BAl₃P₃Sb (P3m1) was studied in GGA-PBEsol, where its ΔE_f equals -0.11 eV per atom.
Within r2SCAN meta-GGA, Ga₆AlP₃Bi₄ (R3m) is found to have a density of states within about 0.4 eV of the Fermi energy of 0.084 states/eV per atom.
Al₃InP₂Sb₂ (Cm) (under +0.75% shear between [010] and [001]) was studied in revTPSS, where its calculated direct gap E_g,dir equals 0.850 eV.
Ag₂SrSe₂ (P3̄m1) was studied in MS1, where its ΔE_f equals -0.89 eV per atom.
Al₄InSb₄P (Cm) was studied in HSE06 hybrid DFT, where its aggregate compressional wave velocity V_P equals 4.851 km/s, its polycrystalline shear wave velocity equals 2.759 km/s and its elastic-constant Debye temperature T_D equals 299.8 K.
Within GGA-PBEsol, Ga₂InSb₃ (C222) is found to have a softest optical mode frequency at q = 0 (negative if unstable) of 41.61 cm⁻¹, a direction-averaged lattice contribution to the thermal conductivity at 300 K of 10.77 W/mK and a mean κ_lat of the monoisotopic crystal at T = 300 K of 10.85 W/mK.
Na2ZnHfSeS3 (Cm) was studied in SCAN, where its calculated bandgap equals 2.06 eV.
pyrite platinum diphosphide was studied in MACE-MPA-0 (machine-learned potential), where its ΔE_f equals -0.70 eV per atom.